Calculated properties

Task: estimate the LDA result for Ba2Ru2O7 [Fd-3m].
Answer: density of states within about 0.4 eV of the Fermi energy 0.851 states/eV per atom

Q: What does r²SCAN+D3(BJ) give for Hf1 S1 Te7 Zr3 [P3m1] (-1.6% biaxial strain in the (0001) plane)?
A: The density of states within about 0.4 eV of the Fermi energy is 0.266 states/eV per atom, the strain energy E_s is 4.986 meV/atom and the mean biaxial stress (tension positive) is -1.571 GPa.

Q: What does LDA give for Mo1 Nb2 Se8 Ta1 [Pmm2]?
A: The density of states within about 0.4 eV of the Fermi energy is 0.639 states/eV per atom.

Task: estimate the rMS-RPBEl result for ScTi3Bi2P2 [P-6m2] (P3m1 order with 28% unlike pairs) (remark: doubtful: a label or description may not fit the structure that was computed).
Answer: density of states within about 0.4 eV of the Fermi energy 0.619 states/eV per atom

Q: What does GGA-PBEsol give for Co2 Fe7 Mn3 Pd2 [P4mm] (remark: doubtful)?
A: The density of states within about 0.4 eV of the Fermi energy is 1.211 states/eV per atom and the electron spin polarization in an energy window around E_F is -6.47 %.